DFT results

| Crystal | Space group | Functional | Calculated minimum direct band gap [eV] |
|---|---|---|---|
| P2MoO8 | Pnnm | HSE06@PBE | 2.880 |